First-principles data

1. a-SiO₂ (4.1 OH/nm²), band of the Si-O stretch of O bonded to Hf and Si (mixed with the symmetric Hf-O stretch of O bonded to Hf and Si; the highest in wavenumber of 3 such; one mode per cell) at the reacting site after the step O-H* + (O)2HfCl2* → (O)3HfCl* + HCl (earlier: HfCl4 binds at O-H and loses Cl as HCl, then the grafted group loses Cl as HCl to another O-H), in-plane cell area of 1.5 nm²: GGA-PBEsol (remark: such values missed their lab check in r2SCAN+rVV10; one small patch, and a learned potential made the glass; the product may have lower forms) harmonic vibrational frequency 1070 cm-1